Compound; Symmetry; Theory; Result
rhombohedral In₄GaSn₂; R3̄m; r2SCAN meta-GGA; "average volume of indium atoms by Bader partitioning 26.8 Å³; average volume of gallium atoms by Bader partitioning 23.0 Å³; average volume of tin atoms by Bader partitioning 30.3 Å³"
rhombohedral Ba₂Zn₂I; R3̄m; r²SCAN+rVV10; "average volume of barium atoms by Bader partitioning 31.5 Å³; average volume of zinc atoms by Bader partitioning 28.0 Å³; average volume of iodine atoms by Bader partitioning 53.1 Å³"
CaZrSi6O15·2H2O; C2/m; r2SCAN meta-GGA; "average volume of calcium atoms by Bader partitioning 12.0 Å³; average volume of zirconium atoms by Bader partitioning 10.0 Å³; average volume of hydrogen atoms by Bader partitioning 2.1 Å³; average volume of silicon atoms by Bader partitioning 2.7 Å³; average volume of oxygen atoms by Bader partitioning 18.2 Å³"
L12 NbZn₃; -; r2SCAN meta-GGA; "average volume of niobium atoms by Bader partitioning 15.5 Å³; average volume of zinc atoms by Bader partitioning 14.6 Å³"
orthorhombic trifluoroarsine; Pna2₁; r²SCAN+rVV10; "average volume of arsenic atoms by Bader partitioning 14.4 Å³; average volume of fluorine atoms by Bader partitioning 15.2 Å³"
Sc5Pd6Zn; Immm; r2SCAN meta-GGA; "average volume of scandium atoms by Bader partitioning 10.6 Å³; average volume of palladium atoms by Bader partitioning 23.1 Å³; average volume of zinc atoms by Bader partitioning 14.7 Å³"
tetragonal Ta₂MoIr; P4/mmm; r2SCAN meta-GGA; "average volume of tantalum atoms by Bader partitioning 13.7 Å³; average volume of molybdenum atoms by Bader partitioning 16.7 Å³; average volume of iridium atoms by Bader partitioning 21.1 Å³"
monoclinic LiTlTiTe₃; P2₁/m; r²SCAN+rVV10; "average volume of lithium atoms by Bader partitioning 3.7 Å³; average volume of thallium atoms by Bader partitioning 31.0 Å³; average volume of titanium atoms by Bader partitioning 11.3 Å³; average volume of tellurium atoms by Bader partitioning 40.6 Å³"
MgPd3B; C2; r2SCAN meta-GGA; "average volume of magnesium atoms by Bader partitioning 5.7 Å³; average volume of palladium atoms by Bader partitioning 18.7 Å³; average volume of boron atoms by Bader partitioning 7.5 Å³"
tetragonal NbVSi₂As₂; P4mm; r2SCAN meta-GGA; "average volume of niobium atoms by Bader partitioning 13.4 Å³; average volume of vanadium atoms by Bader partitioning 10.0 Å³; average volume of silicon atoms by Bader partitioning 14.8 Å³; average volume of arsenic atoms by Bader partitioning 19.1 Å³"
double perovskite La₂ZnIrO₆; -; r2SCAN meta-GGA; "average volume of lanthanum atoms by Bader partitioning 17.5 Å³; average volume of zinc atoms by Bader partitioning 8.3 Å³; average volume of iridium atoms by Bader partitioning 12.0 Å³; average volume of oxygen atoms by Bader partitioning 11.8 Å³"
YRh3As2; C2/m; r2SCAN meta-GGA; "average volume of yttrium atoms by Bader partitioning 14.8 Å³; average volume of rhodium atoms by Bader partitioning 17.3 Å³; average volume of arsenic atoms by Bader partitioning 16.7 Å³"
orthorhombic Sc₃Ag₄Al₄; Immm; r2SCAN meta-GGA; "average volume of scandium atoms by Bader partitioning 12.1 Å³; average volume of silver atoms by Bader partitioning 24.6 Å³; average volume of aluminum atoms by Bader partitioning 16.8 Å³"
tetragonal La₂O₂ICl; P4mm; r2SCAN meta-GGA; "average volume of lanthanum atoms by Bader partitioning 19.9 Å³; average volume of oxygen atoms by Bader partitioning 13.2 Å³; average volume of iodine atoms by Bader partitioning 43.7 Å³; average volume of chlorine atoms by Bader partitioning 29.8 Å³"
tetragonal Ti₅B₂Se; I4/mcm; r2SCAN meta-GGA; "average volume of titanium atoms by Bader partitioning 11.2 Å³; average volume of boron atoms by Bader partitioning 13.8 Å³; average volume of selenium atoms by Bader partitioning 22.4 Å³"
Na3YbF7; Cm; r2SCAN meta-GGA; "average volume of sodium atoms by Bader partitioning 8.4 Å³; average volume of ytterbium atoms by Bader partitioning 11.1 Å³; average volume of fluorine atoms by Bader partitioning 16.0 Å³"
hexagonal Tl₂AgAuTe₂; P6̄m2; r²SCAN+rVV10; "average volume of thallium atoms by Bader partitioning 29.3 Å³; average volume of silver atoms by Bader partitioning 23.1 Å³; average volume of gold atoms by Bader partitioning 27.0 Å³; average volume of tellurium atoms by Bader partitioning 33.2 Å³"
tetragonal BaLa₂Sb₂; P4/mbm; r²SCAN+rVV10; "average volume of barium atoms by Bader partitioning 34.0 Å³; average volume of lanthanum atoms by Bader partitioning 27.5 Å³; average volume of antimony atoms by Bader partitioning 42.6 Å³"
rhombohedral magnesium selenide; R3m; r²SCAN+rVV10; "average volume of magnesium atoms by Bader partitioning 6.8 Å³; average volume of selenium atoms by Bader partitioning 45.3 Å³"
triclinic Pd(O₂)Cl₂; P1̄; r²SCAN+rVV10; "average volume of palladium atoms by Bader partitioning 18.1 Å³; average volume of chlorine atoms by Bader partitioning 26.3 Å³; average volume of oxygen atoms by Bader partitioning 15.6 Å³"
triclinic LaNbO₃(TeO₃); P1̄; r2SCAN meta-GGA; "average volume of lanthanum atoms by Bader partitioning 18.1 Å³; average volume of niobium atoms by Bader partitioning 9.6 Å³; average volume of tellurium atoms by Bader partitioning 17.4 Å³; average volume of oxygen atoms by Bader partitioning 14.3 Å³"
TlSr2ScBr8; P2/m; r²SCAN+rVV10; "average volume of thallium atoms by Bader partitioning 31.9 Å³; average volume of strontium atoms by Bader partitioning 20.1 Å³; average volume of scandium atoms by Bader partitioning 10.5 Å³; average volume of bromine atoms by Bader partitioning 41.2 Å³"
monoclinic MgUF₅; C2/c; r²SCAN+U; "average volume of magnesium atoms by Bader partitioning 4.5 Å³; average volume of uranium atoms by Bader partitioning 20.2 Å³; average volume of fluorine atoms by Bader partitioning 16.8 Å³"
La2WC2; P42/mnm; r2SCAN meta-GGA; "average volume of lanthanum atoms by Bader partitioning 22.3 Å³; average volume of tungsten atoms by Bader partitioning 18.0 Å³; average volume of carbon atoms by Bader partitioning 14.1 Å³"